Relaxed structures from a DFT study of Cu(dmap)2 adsorbed on Al-terminated θ-CuAl2(001) precovered with 16.4 H per nm²

They can include metastable forms and reference structures, such as a clean host or a free molecule. Learned potentials proposed many of the starting structures, and made any amorphous part.

A slab (Al80C10Cu31H54N2O2), relaxed in rev-vdW-DF2 with the first 60 atoms held:
179
Lattice="13.5152 0 0 0 13.5152 0 0 0 27.5" pbc="T T F"
Al 2.275 0.068 6
Al 5.474 0.428 6
Al 13.447 2.275 6
Al 3.131 2.635 6
Al 7.681 2.771 6
Al 10.88 3.131 6
Al 5.338 4.978 6
Al 8.537 5.338 6
Al 13.087 5.474 6
Al 2.771 5.834 6
Al 10.744 7.681 6
Al 0.428 8.041 6
Al 4.978 8.177 6
Al 8.177 8.537 6
Al 2.635 10.384 6
Al 5.834 10.744 6
Al 10.384 10.88 6
Al 0.068 11.24 6
Al 8.041 13.087 6
Al 11.24 13.447 6
Cu 0 0 7.218
Cu 9.461 1.352 7.218
Cu 5.406 2.703 7.218
Cu 1.352 4.055 7.218
Cu 10.812 5.406 7.218
Cu 6.758 6.758 7.218
Cu 2.703 8.109 7.218
Cu 12.164 9.461 7.218
Cu 8.109 10.812 7.218
Cu 4.055 12.164 7.218
Al 3.987 0.924 8.435
Al 7.186 1.284 8.435
Al 11.736 1.419 8.435
Al 1.419 1.779 8.435
Al 9.393 3.627 8.435
Al 12.591 3.987 8.435
Al 3.627 4.122 8.435
Al 6.826 4.482 8.435
Al 1.284 6.33 8.435
Al 4.482 6.69 8.435
Al 9.033 6.826 8.435
Al 12.232 7.186 8.435
Al 6.69 9.033 8.435
Al 9.889 9.393 8.435
Al 0.924 9.529 8.435
Al 4.122 9.889 8.435
Al 12.096 11.736 8.435
Al 1.779 12.096 8.435
Al 6.33 12.232 8.435
Al 9.529 12.591 8.435
Cu 0 0 9.653
Cu 9.461 1.352 9.653
Cu 5.406 2.703 9.653
Cu 1.352 4.055 9.653
Cu 10.812 5.406 9.653
Cu 6.758 6.758 9.653
Cu 2.703 8.109 9.653
Cu 12.164 9.461 9.653
Cu 8.109 10.812 9.653
Cu 4.055 12.164 9.653
Al 7.689 2.87 10.719
Al 5.346 5.017 10.718
Al 5.508 0.364 10.754
Al 3.077 2.529 10.76
Al 8.571 5.317 10.819
Al 13.11 5.556 10.76
Al 2.799 5.878 10.765
Al 10.878 7.642 10.828
Al 8.285 8.525 10.753
Al 5.816 10.669 10.804
Al 0.08 11.289 10.816
Al 2.257 13.507 10.842
Al 13.451 2.253 10.876
Al 10.892 3.121 10.884
Al 0.431 8.106 10.875
Al 4.962 8.136 10.888
Al 2.635 10.376 10.853
Al 10.384 10.874 10.869
Al 8.094 13.058 10.883
Al 11.258 13.377 10.857
Cu 5.409 2.716 12.059
Cu 1.407 4.056 12.115
Cu 10.865 5.38 12.108
Cu 6.864 6.823 12.101
Cu 2.69 8.133 12.119
Cu 12.186 9.54 12.149
Cu 8.12 10.818 12.11
Cu 4.059 12.121 12.093
Cu 0.094 0.026 12.177
Cu 9.496 1.337 12.176
H 6.139 5.502 12.74
Al 7.053 1.177 12.83
Al 3.708 4.399 12.787
Al 3.919 0.948 12.935
Al 12.689 4.005 13.032
Al 1.178 6.3 13.016
Al 9.177 6.854 12.971
Al 11.743 1.294 13.142
Al 6.221 12.049 13.196
H 11.54 8.634 13.317
H 7.888 9.722 13.321
Al 1.304 1.968 13.421
H 5.129 3.502 13.43
Al 9.575 3.634 13.386
Al 0.844 9.339 13.352
Al 9.966 9.629 13.381
Al 3.749 10.06 13.381
Al 9.371 12.61 13.363
H 8.648 1.817 13.503
H 6.814 7.717 13.513
H 5.256 9.254 13.506
H 12.819 10.593 13.468
Al 1.978 12.515 13.479
H 1.586 10.835 13.617
H 7.876 3.932 13.68
H 10.92 11.96 13.702
H 13.352 7 13.789
H 6.631 0.044 14.037
H 12.125 2.711 13.993
H 4.135 5.556 13.951
H 9.376 8.137 13.996
Al 12.52 12.343 14.038
Al 11.848 6.296 14.135
Al 7.175 5.386 14.158
Al 3.44 7.123 14.17
Al 6.615 9.367 14.422
H 8.662 6.1 14.517
H 11.78 0.419 14.6
H 12.71 4.845 14.588
H 1.976 6.28 14.616
H 6.267 11.145 14.656
H 10.056 3.576 14.928
H 0.832 8.768 14.862
H 9.885 10.24 14.865
H 8.849 12.897 14.862
Cu 2.926 1.086 15.049
H 3.484 10.156 14.963
O 0.866 1.981 15.184
O 2.088 12.679 15.262
H 3.242 4.074 15.522
H 6.324 5.297 15.493
H 11.32 6.907 15.515
H 4.197 7.598 15.49
H 4.877 3.408 15.785
H 1.154 3.942 15.821
H 6.886 8.956 15.934
H 13.181 9.873 15.935
H 1.448 10.826 15.877
H 11.418 10.132 15.982
N 12.553 11.918 16.126
C 0.906 2.943 16.235
H 12.271 3.264 16.213
C 3.9 3.584 16.25
C 1.595 11.836 16.3
H 10.46 12.298 16.266
C 12.379 10.46 16.395
H 11.499 0.181 16.656
N 3.313 2.299 16.677
H 0.304 13.493 16.727
C 0.271 12.398 16.827
C 11.39 12.611 16.758
C 13.067 3.033 16.933
H 3.605 11.496 17.001
H 4.031 4.262 17.117
H 5.197 1.515 17.211
C 1.97 2.53 17.264
H 12.822 2.078 17.425
C 2.616 11.718 17.424
H 12.383 10.297 17.487
H 1.651 1.587 17.737
C 4.218 1.696 17.676
H 13.074 3.825 17.697
H 11.351 12.338 17.826
H 0.144 12.14 17.896
H 3.812 0.742 18.027
H 2.67 12.649 18.009
H 2.038 3.303 18.058
H 2.338 10.904 18.109
H 4.353 2.374 18.54

A slab (Al80C10Cu31H54N2O2), relaxed in rev-vdW-DF2 with the first 60 atoms held:
179
Lattice="13.5152 0 0 0 13.5152 0 0 0 27.5" pbc="T T F"
Al 2.275 0.068 6
Al 5.474 0.428 6
Al 13.447 2.275 6
Al 3.131 2.635 6
Al 7.681 2.771 6
Al 10.88 3.131 6
Al 5.338 4.978 6
Al 8.537 5.338 6
Al 13.087 5.474 6
Al 2.771 5.834 6
Al 10.744 7.681 6
Al 0.428 8.041 6
Al 4.978 8.177 6
Al 8.177 8.537 6
Al 2.635 10.384 6
Al 5.834 10.744 6
Al 10.384 10.88 6
Al 0.068 11.24 6
Al 8.041 13.087 6
Al 11.24 13.447 6
Cu 0 0 7.218
Cu 9.461 1.352 7.218
Cu 5.406 2.703 7.218
Cu 1.352 4.055 7.218
Cu 10.812 5.406 7.218
Cu 6.758 6.758 7.218
Cu 2.703 8.109 7.218
Cu 12.164 9.461 7.218
Cu 8.109 10.812 7.218
Cu 4.055 12.164 7.218
Al 3.987 0.924 8.435
Al 7.186 1.284 8.435
Al 11.736 1.419 8.435
Al 1.419 1.779 8.435
Al 9.393 3.627 8.435
Al 12.591 3.987 8.435
Al 3.627 4.122 8.435
Al 6.826 4.482 8.435
Al 1.284 6.33 8.435
Al 4.482 6.69 8.435
Al 9.033 6.826 8.435
Al 12.232 7.186 8.435
Al 6.69 9.033 8.435
Al 9.889 9.393 8.435
Al 0.924 9.529 8.435
Al 4.122 9.889 8.435
Al 12.096 11.736 8.435
Al 1.779 12.096 8.435
Al 6.33 12.232 8.435
Al 9.529 12.591 8.435
Cu 0 0 9.653
Cu 9.461 1.352 9.653
Cu 5.406 2.703 9.653
Cu 1.352 4.055 9.653
Cu 10.812 5.406 9.653
Cu 6.758 6.758 9.653
Cu 2.703 8.109 9.653
Cu 12.164 9.461 9.653
Cu 8.109 10.812 9.653
Cu 4.055 12.164 9.653
Al 11.184 13.343 10.684
Al 5.48 0.434 10.781
Al 13.405 2.333 10.827
Al 3.039 2.532 10.831
Al 7.692 2.841 10.802
Al 5.314 4.994 10.847
Al 13.086 5.556 10.832
Al 10.781 7.639 10.819
Al 8.213 8.505 10.814
Al 5.86 10.638 10.786
Al 10.412 10.858 10.836
Al 0.043 11.241 10.821
Al 10.735 3.182 10.878
Al 8.54 5.374 10.872
Al 2.755 5.87 10.871
Al 0.47 8.08 10.862
Al 4.964 8.106 10.888
Al 2.621 10.401 10.866
Al 7.957 13.059 10.868
Al 2.225 13.456 10.939
Cu 13.443 0.022 12.102
Cu 9.403 1.301 12.086
Cu 5.388 2.74 12.073
Cu 1.313 4.147 12.087
Cu 10.81 5.451 12.125
Cu 12.254 9.498 12.119
Cu 8.159 10.705 12.095
Cu 4.154 12.143 12.067
Cu 6.731 6.65 12.162
Cu 2.725 8.107 12.161
H 1.382 13.143 12.714
H 10.571 3.978 12.751
Al 11.659 1.509 12.864
H 11.567 8.237 12.911
Al 3.86 0.969 12.981
Al 3.647 4.156 12.994
Al 9.918 9.306 13.03
Al 9.549 12.583 13.017
Al 7.046 1.342 13.059
Al 12.673 4.102 13.173
H 7.313 7.739 13.195
Al 4.037 9.903 13.164
H 5.28 11.749 13.157
Al 6.588 4.465 13.419
Al 1.539 6.292 13.434
Al 0.908 9.323 13.351
H 12.736 0.294 13.548
H 8.287 4.061 13.546
Al 8.92 6.412 13.458
Al 4.6 6.989 13.469
H 13.486 6.984 13.566
H 1.231 10.994 13.557
Al 6.976 12.106 13.665
Al 1.703 2.53 13.847
H 5.499 9.393 13.841
H 9.473 7.991 13.933
Al 2.499 12.077 13.866
H 11.011 12.341 13.87
H 12.099 2.692 14.005
H 3.991 5.474 13.957
Al 11.911 6.569 13.997
Al 7.169 9.464 14.033
H 6.397 0.123 14.097
Al 9.123 2.695 14.056
Al 11.907 10.913 14.052
H 8.559 12.666 14.436
H 3.077 3.472 14.454
H 10.465 10.063 14.545
H 7.606 1.997 14.595
H 12.605 4.991 14.629
H 3.376 10.523 14.579
H 0.74 8.877 14.899
H 6.161 4.537 14.966
H 8.694 5.943 14.975
H 1.87 6.011 14.987
H 4.846 7.472 14.982
H 6.716 11.09 14.961
Cu 2.948 0.877 15.148
O 0.95 2.176 15.418
H 9.948 2.87 15.414
H 11.511 7.236 15.393
H 7.724 8.885 15.415
O 2.057 12.486 15.545
H 13.268 13.152 15.731
H 1.078 10.685 15.751
H 10.891 13.113 16.017
N 12.151 11.394 16.102
H 10.028 11.557 16.23
H 3.733 3.764 16.343
C 1.187 11.636 16.305
H 5.183 2.748 16.404
C 13.316 12.293 16.419
H 1.59 3.863 16.462
C 10.92 12.133 16.511
H 13.053 9.516 16.579
C 1.142 2.868 16.654
H 12.641 3.649 16.678
H 11.279 9.559 16.7
C 4.236 2.975 16.911
C 12.198 10.129 16.891
N 3.402 1.755 16.975
C 13.306 3.065 17.33
H 5.106 0.574 17.359
H 13.156 12.679 17.445
H 12.829 2.09 17.519
H 2.822 10.908 17.512
C 2.071 2.053 17.565
H 10.933 12.278 17.604
C 1.807 11.303 17.655
C 4.117 0.758 17.799
H 1.582 1.087 17.773
H 3.56 13.332 17.817
H 4.449 3.343 17.934
H 12.267 10.366 17.966
H 1.214 10.537 18.178
H 13.411 3.6 18.286
H 1.852 12.191 18.304
H 2.206 2.586 18.529
H 4.253 1.129 18.834

A slab (Al80C10Cu31H54N2O2), relaxed in rev-vdW-DF2 with the first 60 atoms held:
179
Lattice="13.5152 0 0 0 13.5152 0 0 0 27.5" pbc="T T F"
Al 2.275 0.068 6
Al 5.474 0.428 6
Al 13.447 2.275 6
Al 3.131 2.635 6
Al 7.681 2.771 6
Al 10.88 3.131 6
Al 5.338 4.978 6
Al 8.537 5.338 6
Al 13.087 5.474 6
Al 2.771 5.834 6
Al 10.744 7.681 6
Al 0.428 8.041 6
Al 4.978 8.177 6
Al 8.177 8.537 6
Al 2.635 10.384 6
Al 5.834 10.744 6
Al 10.384 10.88 6
Al 0.068 11.24 6
Al 8.041 13.087 6
Al 11.24 13.447 6
Cu 0 0 7.218
Cu 9.461 1.352 7.218
Cu 5.406 2.703 7.218
Cu 1.352 4.055 7.218
Cu 10.812 5.406 7.218
Cu 6.758 6.758 7.218
Cu 2.703 8.109 7.218
Cu 12.164 9.461 7.218
Cu 8.109 10.812 7.218
Cu 4.055 12.164 7.218
Al 3.987 0.924 8.435
Al 7.186 1.284 8.435
Al 11.736 1.419 8.435
Al 1.419 1.779 8.435
Al 9.393 3.627 8.435
Al 12.591 3.987 8.435
Al 3.627 4.122 8.435
Al 6.826 4.482 8.435
Al 1.284 6.33 8.435
Al 4.482 6.69 8.435
Al 9.033 6.826 8.435
Al 12.232 7.186 8.435
Al 6.69 9.033 8.435
Al 9.889 9.393 8.435
Al 0.924 9.529 8.435
Al 4.122 9.889 8.435
Al 12.096 11.736 8.435
Al 1.779 12.096 8.435
Al 6.33 12.232 8.435
Al 9.529 12.591 8.435
Cu 0 0 9.653
Cu 9.461 1.352 9.653
Cu 5.406 2.703 9.653
Cu 1.352 4.055 9.653
Cu 10.812 5.406 9.653
Cu 6.758 6.758 9.653
Cu 2.703 8.109 9.653
Cu 12.164 9.461 9.653
Cu 8.109 10.812 9.653
Cu 4.055 12.164 9.653
Al 3.092 2.58 10.743
Al 13.099 5.597 10.745
Al 2.252 0.068 10.778
Al 5.548 0.403 10.799
Al 13.434 2.291 10.842
Al 5.369 4.967 10.771
Al 8.555 5.228 10.789
Al 2.867 5.84 10.759
Al 10.74 7.661 10.751
Al 4.952 8.157 10.842
Al 8.165 8.535 10.8
Al 2.62 10.402 10.822
Al 5.796 10.671 10.819
Al 11.252 13.372 10.835
Al 7.657 2.719 10.852
Al 10.872 3.117 10.886
Al 0.463 8.176 10.883
Al 10.366 10.861 10.884
Al 8.101 13.072 10.913
Al 13.51 11.304 10.975
Cu 12.107 9.387 12.045
Cu 0.033 0.073 12.114
Cu 5.408 2.649 12.055
Cu 1.372 4.096 12.117
Cu 10.832 5.403 12.096
Cu 6.789 6.755 12.115
Cu 2.705 8.193 12.136
Cu 4.026 12.155 12.105
Cu 9.522 1.304 12.179
Cu 8.115 10.838 12.175
H 6.374 5.226 12.548
Al 1.137 6.432 12.833
Al 3.639 4.263 12.927
Al 9.158 6.917 12.93
Al 3.817 0.939 12.95
Al 12.654 3.988 12.998
Al 6.274 12.348 13.01
Al 11.725 1.201 13.213
H 5.318 3.578 13.339
H 7.78 9.634 13.252
Al 1.83 12.418 13.26
Al 9.645 3.595 13.369
Al 10.04 9.706 13.429
Al 3.637 10.116 13.441
Al 9.47 12.611 13.424
H 8.67 1.76 13.506
Al 1.241 1.966 13.46
H 6.248 7.373 13.534
H 11.741 8.934 13.51
H 5.309 9.372 13.549
Al 0.587 9.47 13.506
H 7.957 3.932 13.646
Al 4.402 7.286 13.602
H 1.755 10.72 13.628
Al 6.887 1.763 13.702
H 11.098 12.087 13.734
H 4.192 5.569 13.838
H 6.764 0.081 14.016
H 12.135 2.675 13.953
H 13.494 6.843 14.003
H 9.446 8.185 13.965
Al 7.238 5.375 14.137
Al 11.866 6.266 14.124
H 12.988 10.819 14.119
Al 12.716 12.452 14.427
H 8.681 6.147 14.532
Al 6.587 9.878 14.473
H 12.619 4.779 14.576
H 6.196 11.499 14.624
Cu 3.316 2.437 14.749
H 11.913 0.499 14.773
H 10.086 3.546 14.921
H 9.903 10.296 14.92
O 1.037 12.689 14.921
H 8.896 12.873 14.911
H 0.696 8.81 14.971
H 3.615 10.292 15.045
O 0.905 2.099 15.222
H 6.796 2.25 15.233
H 4.373 7.605 15.181
H 6.307 5.238 15.411
H 11.318 6.936 15.467
H 0.836 4.132 15.647
H 7.001 9.188 15.84
H 2.627 5.281 15.872
H 4.391 5.099 16.071
H 1.451 11.054 16.142
H 3.519 12.35 16.067
H 12.129 3.019 16.2
C 0.783 3.152 16.164
C 1.376 12.155 16.224
H 11.326 10.288 16.324
H 13.086 10.046 16.371
C 3.416 4.847 16.5
N 12.439 12.081 16.502
H 2.675 0.299 16.649
N 3.264 3.373 16.574
H 10.361 12.469 16.624
C 2.699 12.717 16.701
C 12.259 10.631 16.789
H 11.399 0.375 16.899
C 12.967 3.076 16.908
H 5.322 3.088 16.978
H 0.166 0.145 17.131
C 0.202 12.56 17.104
C 11.291 12.816 17.092
C 1.935 3.057 17.168
C 4.352 2.839 17.428
H 4.267 1.747 17.502
H 12.82 3.971 17.533
H 3.344 5.281 17.515
H 1.965 2.026 17.553
H 12.933 2.19 17.562
H 2.904 12.401 17.736
H 12.208 10.479 17.881
H 1.759 3.735 18.026
H 0.304 12.171 18.133
H 11.249 12.635 18.18
H 4.295 3.278 18.442

A slab (Al80C10Cu31H54N2O2), relaxed in rev-vdW-DF2 with the first 60 atoms held:
179
Lattice="13.5152 0 0 0 13.5152 0 0 0 27.5" pbc="T T F"
Al 2.275 0.068 6
Al 5.474 0.428 6
Al 13.447 2.275 6
Al 3.131 2.635 6
Al 7.681 2.771 6
Al 10.88 3.131 6
Al 5.338 4.978 6
Al 8.537 5.338 6
Al 13.087 5.474 6
Al 2.771 5.834 6
Al 10.744 7.681 6
Al 0.428 8.041 6
Al 4.978 8.177 6
Al 8.177 8.537 6
Al 2.635 10.384 6
Al 5.834 10.744 6
Al 10.384 10.88 6
Al 0.068 11.24 6
Al 8.041 13.087 6
Al 11.24 13.447 6
Cu 0 0 7.218
Cu 9.461 1.352 7.218
Cu 5.406 2.703 7.218
Cu 1.352 4.055 7.218
Cu 10.812 5.406 7.218
Cu 6.758 6.758 7.218
Cu 2.703 8.109 7.218
Cu 12.164 9.461 7.218
Cu 8.109 10.812 7.218
Cu 4.055 12.164 7.218
Al 3.987 0.924 8.435
Al 7.186 1.284 8.435
Al 11.736 1.419 8.435
Al 1.419 1.779 8.435
Al 9.393 3.627 8.435
Al 12.591 3.987 8.435
Al 3.627 4.122 8.435
Al 6.826 4.482 8.435
Al 1.284 6.33 8.435
Al 4.482 6.69 8.435
Al 9.033 6.826 8.435
Al 12.232 7.186 8.435
Al 6.69 9.033 8.435
Al 9.889 9.393 8.435
Al 0.924 9.529 8.435
Al 4.122 9.889 8.435
Al 12.096 11.736 8.435
Al 1.779 12.096 8.435
Al 6.33 12.232 8.435
Al 9.529 12.591 8.435
Cu 0 0 9.653
Cu 9.461 1.352 9.653
Cu 5.406 2.703 9.653
Cu 1.352 4.055 9.653
Cu 10.812 5.406 9.653
Cu 6.758 6.758 9.653
Cu 2.703 8.109 9.653
Cu 12.164 9.461 9.653
Cu 8.109 10.812 9.653
Cu 4.055 12.164 9.653
Al 7.717 2.905 10.736
Al 5.833 10.67 10.698
Al 13.501 2.271 10.827
Al 3.076 2.519 10.813
Al 5.31 4.948 10.769
Al 13.104 5.55 10.8
Al 2.697 5.841 10.843
Al 0.431 8.108 10.833
Al 4.989 8.231 10.761
Al 8.268 8.513 10.793
Al 10.317 10.636 10.79
Al 8.053 13.102 10.825
Al 11.254 13.514 10.812
Al 5.388 0.431 10.877
Al 10.902 3.121 10.878
Al 8.558 5.407 10.882
Al 2.662 10.362 10.884
Al 0.138 11.198 10.858
Al 2.259 13.5 10.922
Al 10.846 7.619 10.957
H 10.643 12.111 11.504
Cu 9.487 1.368 12.11
Cu 5.394 2.673 12.119
Cu 1.365 4.067 12.104
Cu 10.786 5.327 12.122
Cu 2.585 8.109 12.133
Cu 12.161 9.52 12.126
Cu 8.093 10.757 12.148
Cu 13.501 13.41 12.096
Cu 6.768 6.829 12.154
Cu 3.978 12.142 12.223
H 11.658 8.099 12.683
Al 4.389 6.66 12.837
Al 7.252 1.292 12.94
Al 6.367 12.25 12.884
Al 11.8 1.361 13.086
Al 3.641 4.027 13.066
Al 12.68 4.037 13.066
H 9.212 11.616 13.128
H 0.114 0.977 13.271
H 6.289 5.742 13.344
Al 12.291 11.648 13.308
Al 4.097 0.926 13.376
Al 9.61 3.472 13.402
Al 1.455 6.25 13.376
Al 9.01 6.553 13.378
Al 10.065 9.812 13.448
H 13.424 6.988 13.526
H 7.211 7.773 13.532
Al 0.695 9.212 13.479
Al 3.597 9.879 13.478
H 4.783 11.586 13.536
Al 1.763 12.417 13.485
H 2.421 1.285 13.62
H 8.098 4.197 13.598
H 9.517 8.174 13.553
H 1.54 10.717 13.635
H 5.242 9.285 13.749
Al 6.902 9.459 13.73
Al 6.45 4.016 13.832
Al 9.927 13.142 13.853
H 12.196 2.732 14.021
H 4.091 5.458 14.007
Al 11.913 6.405 13.988
H 6.824 13.473 14.015
Al 1.617 2.689 14.116
H 11.315 0.634 14.513
H 3.17 3.363 14.605
H 12.708 4.943 14.565
H 4.607 0.718 14.889
H 1.835 5.971 14.913
H 8.663 6.15 14.902
H 10.055 3.351 14.95
H 0.532 8.806 15.023
H 3.272 9.961 15.049
H 12.88 11.541 14.963
H 1.864 12.848 15.028
O 10.194 9.956 15.225
H 11.368 7.103 15.304
H 6.185 3.983 15.415
H 0.832 2.506 15.491
O 9.283 12.991 15.502
Cu 11.393 11.64 15.581
H 9.163 8.222 15.675
N 6.916 9.61 15.847
H 5.44 8.08 15.853
H 4.942 10.439 15.854
H 6.28 11.643 15.857
H 7.119 7.495 16.073
H 7.485 1.336 16.232
H 9.966 1.319 16.198
C 9.44 9.175 16.164
C 5.941 10.67 16.243
H 12.089 1.063 16.261
C 6.408 8.292 16.328
H 8.39 11.02 16.381
C 9.424 0.423 16.56
C 8.187 9.953 16.565
H 13.453 0.03 16.732
C 12.479 0.421 17.056
C 8.051 0.868 17.05
H 11.272 8.465 17.056
H 5.893 10.723 17.344
N 11.557 12.803 17.318
H 7.471 0.007 17.419
H 6.266 8.329 17.422
C 10.296 8.85 17.377
H 7.976 9.819 17.643
C 10.213 13.298 17.707
H 8.141 1.607 17.861
H 12.611 1.024 17.976
H 9.802 8.086 17.998
H 10.447 9.746 17.995
H 13.103 11.601 18.11
H 9.64 12.433 18.082
C 12.14 12.021 18.428
H 10.312 0.512 18.538
H 11.469 11.203 18.71
H 12.304 12.665 19.313

A slab (Al80C10Cu31H54N2O2), relaxed in rev-vdW-DF2 with the first 60 atoms held:
179
Lattice="13.5152 0 0 0 13.5152 0 0 0 27.5" pbc="T T F"
Al 2.275 0.068 6
Al 5.474 0.428 6
Al 13.447 2.275 6
Al 3.131 2.635 6
Al 7.681 2.771 6
Al 10.88 3.131 6
Al 5.338 4.978 6
Al 8.537 5.338 6
Al 13.087 5.474 6
Al 2.771 5.834 6
Al 10.744 7.681 6
Al 0.428 8.041 6
Al 4.978 8.177 6
Al 8.177 8.537 6
Al 2.635 10.384 6
Al 5.834 10.744 6
Al 10.384 10.88 6
Al 0.068 11.24 6
Al 8.041 13.087 6
Al 11.24 13.447 6
Cu 0 0 7.218
Cu 9.461 1.352 7.218
Cu 5.406 2.703 7.218
Cu 1.352 4.055 7.218
Cu 10.812 5.406 7.218
Cu 6.758 6.758 7.218
Cu 2.703 8.109 7.218
Cu 12.164 9.461 7.218
Cu 8.109 10.812 7.218
Cu 4.055 12.164 7.218
Al 3.987 0.924 8.435
Al 7.186 1.284 8.435
Al 11.736 1.419 8.435
Al 1.419 1.779 8.435
Al 9.393 3.627 8.435
Al 12.591 3.987 8.435
Al 3.627 4.122 8.435
Al 6.826 4.482 8.435
Al 1.284 6.33 8.435
Al 4.482 6.69 8.435
Al 9.033 6.826 8.435
Al 12.232 7.186 8.435
Al 6.69 9.033 8.435
Al 9.889 9.393 8.435
Al 0.924 9.529 8.435
Al 4.122 9.889 8.435
Al 12.096 11.736 8.435
Al 1.779 12.096 8.435
Al 6.33 12.232 8.435
Al 9.529 12.591 8.435
Cu 0 0 9.653
Cu 9.461 1.352 9.653
Cu 5.406 2.703 9.653
Cu 1.352 4.055 9.653
Cu 10.812 5.406 9.653
Cu 6.758 6.758 9.653
Cu 2.703 8.109 9.653
Cu 12.164 9.461 9.653
Cu 8.109 10.812 9.653
Cu 4.055 12.164 9.653
Al 7.679 2.852 10.728
Al 8.529 5.292 10.743
Al 10.605 7.715 10.714
Al 0.401 7.9 10.725
Al 2.581 10.376 10.706
Al 5.396 0.467 10.815
Al 13.415 2.29 10.834
Al 3.116 2.616 10.813
Al 10.863 3.134 10.811
Al 13.073 5.417 10.834
Al 10.301 10.711 10.832
Al 5.877 10.86 10.811
Al 2.287 0.056 10.869
Al 5.354 4.935 10.863
Al 2.777 5.79 10.876
Al 4.904 7.94 10.898
Al 0.016 11.327 10.855
Al 8.025 13.096 10.859
Al 11.365 0.307 11.031
Al 8.039 8.58 10.956
H 10.825 12.232 11.246
H 5.3 9.454 11.481
Cu 9.326 1.392 12.105
Cu 5.279 2.726 12.109
Cu 1.296 4.05 12.092
Cu 10.753 5.266 12.123
Cu 2.625 8.02 12.104
Cu 12.099 9.444 12.093
Cu 3.992 12.104 12.122
Cu 0.099 0.027 12.171
Cu 6.751 6.653 12.158
Cu 8.075 10.865 12.155
Al 1.023 9.673 12.736
Al 7.024 1.299 12.836
Al 9.164 6.9 12.916
Al 12.25 7.118 12.862
Al 1.547 1.849 13.035
H 3.437 10.937 13.108
Al 12.672 4.005 13.183
Al 3.446 4.241 13.239
Al 4.449 6.617 13.229
Al 6.202 12.198 13.185
H 10.674 11.884 13.348
H 4.567 13.011 13.338
H 10.149 1.767 13.362
Al 9.537 3.538 13.425
Al 1.47 6.239 13.384
Al 9.941 9.774 13.365
Al 9.207 12.771 13.392
Al 6.318 4.51 13.487
H 12.875 9.549 13.467
Al 1.907 12.336 13.467
H 7.965 4.055 13.627
H 7.507 6.681 13.592
H 5.381 9.328 13.557
Al 12.314 12.052 13.586
H 12.006 2.498 13.787
H 2.862 1.15 13.863
H 9.461 8.174 13.933
H 6.794 0.09 14.025
Al 3.749 9.117 13.985
Al 6.936 9.78 14.008
H 1.334 10.744 13.969
Al 4.368 1.897 14.19
Al 12.789 1.138 14.327
O 13.495 7.047 14.255
Cu 11.117 5.478 14.537
H 11.616 13.488 14.518
H 0.755 2.001 14.59
H 2.347 5.647 14.645
H 6.18 11.284 14.648
H 3.472 3.319 14.719
H 4.421 7.539 14.662
H 12.641 4.63 14.763
H 10.183 10.181 14.911
H 12.807 11.403 14.973
H 2.039 12.791 15.012
H 8.976 12.976 14.972
H 6.01 4.478 15.077
O 9.995 3.58 15.163
H 11.423 8.491 15.328
H 0.19 8.8 15.343
H 7.374 9.02 15.341
H 10.186 1.533 15.408
H 3.301 9.706 15.405
H 4.927 1.269 15.547
C 13.428 7.743 15.539
H 9.381 7.744 15.859
C 10.225 2.457 16.02
C 11.982 7.865 16.041
H 1.955 7.474 16.208
H 12.139 3.425 16.26
N 11.164 6.643 16.265
N 12.533 1.377 16.435
H 8.129 2.32 16.544
C 0.941 7.19 16.518
H 0.914 6.095 16.585
C 9.784 7.072 16.624
H 10.992 13.426 16.604
C 11.626 2.546 16.673
H 0.748 2.589 16.68
H 9.142 6.185 16.704
H 1.02 0.838 16.893
H 12.64 12.824 16.893
C 9.103 2.384 17.049
H 12.026 8.447 16.985
C 11.96 0.155 17.059
C 0.322 1.664 17.09
H 12.64 5.405 17.167
C 11.675 5.857 17.408
H 0.761 7.622 17.514
H 10.954 5.063 17.636
H 9.792 7.609 17.592
H 9.215 1.501 17.698
H 9.104 3.287 17.681
H 11.541 2.675 17.77
H 11.831 0.325 18.142
H 0.178 1.773 18.178
H 11.783 6.504 18.299
